{"compound": "α-cristobalite SiO2(101) with 4.9 Q3 silanols (single Si-OH) per nm²", "system": "reaction O-H* + MoOCl4 → O-MoOCl3* + HCl (first ligand exchange), 1.63 nm² supercell", "method": "transition-state theory on RPBE//r²SCAN+rVV10", "remark": "r2SCAN+rVV10 missed its lab check on barriers; the products lie above the transition state", "log10 r (r in s⁻¹ per free site), from the gas phase at 1 Torr and 100 °C": -9.8, "log10 r (r in s⁻¹ per free site), from the gas phase at 1 Torr and 200 °C": -7.6, "log10 r (r in s⁻¹ per free site), from the gas phase at 1 Torr and 300 °C": -6.2, "log10 r (r in s⁻¹ per free site), from the gas phase at 1 Torr and 400 °C": -5.1}
{"compound": "(111) surface of silicon with one F atop every top-layer Si atom", "system": "etch step F2(g) → F (on a further Si) + F (on its neighbour Si and a further Si), with the surface's Si-Si parted (the first reaction of F2 near the Si-Si back bond of (*Si)3SiF), 1.15 nm² supercell", "method": "transition-state theory on r²SCAN+rVV10", "remark": "this method missed its lab check on barriers; another bond may react more easily", "log10 r (r in s⁻¹ per free site) from the gas phase at 1 Torr, 25 °C": 1.3, "log10 r (r in s⁻¹ per free site) from the gas phase at 1 Torr, 250 °C": 2.1, "log10 r (r in s⁻¹ per free site) from the gas phase at 1 Torr, 600 °C": 2.7, "log10 of the unimolecular rate constant in s⁻¹ at 25 °C, adsorbed state to transition state": 8.7}
{"compound": "otherwise H-covered Si(001)-2×1", "system": "reaction SiH3CH3(g) → SiH2CH3* + H* (dissociative adsorption; SiH2CH3 goes to the Ge atom and H to the Si atom) at the two atoms of one dimer (bare Si and bare Ge), 2.36 nm² cell", "method": "transition-state theory on RPBE//r²SCAN+rVV10", "remark": "r2SCAN+rVV10 missed its lab check on barriers", "log10 r (r in s⁻¹ per free site), from the gas phase at 1 Torr and 400 °C": -1.9, "log10 r (r in s⁻¹ per free site), from the gas phase at 1 Torr and 600 °C": -1.0, "log10 r (r in s⁻¹ per free site), from the gas phase at 1 Torr and 800 °C": -0.4, "log10 r (r in s⁻¹ per free site), from the gas phase at 1 Torr and 1000 °C": 0.0}
{"compound": "fluorinated alpha-Al2O3(0001), 15.3 F/nm²", "system": "ligand transfer F* + Zn(CH3)2 → CH3* + ZnF(CH3), which hands CH3 to a top Al atom (originally bonded to 3 O and 3 F), 1.37 nm² supercell", "method": "transition-state theory on r²SCAN+rVV10", "remark": "this method missed its lab check on barriers; a surface atom is also pulled from its site; the products lie above the transition state", "log10 r (r in s⁻¹ per free site) from the gas phase at 1 Torr, 150 °C": -16.6, "log10 r (r in s⁻¹ per free site) from the gas phase at 1 Torr, 250 °C": -13.0, "log10 r (r in s⁻¹ per free site) from the gas phase at 1 Torr, 350 °C": -10.5, "log10 of the unimolecular rate constant in s⁻¹ at 150 °C, adsorbed state to transition state": -8.8, "log10 of the unimolecular rate constant in s⁻¹ at 250 °C, adsorbed state to transition state": -4.7, "log10 of the unimolecular rate constant in s⁻¹ at 350 °C, adsorbed state to transition state": -1.9}